crystal	system	theory	remark	mean cation Bader charge in cation plane 7 [e]	mean cation Bader charge in cation plane 8 [e]
a shorted capacitor of wurtzite Al0.86Sc0.14N (0001) between N-ended VN(111) electrodes	8 cation planes thick, ordered alloy with zigzag chains of the rarer cation, rock-salt VN strained to fit the film, abrupt single-domain model, planes counted from the interface that the polarization points away from	r²SCAN+rVV10	not checked against measurements; an electrode reconstructed	2.33	2.34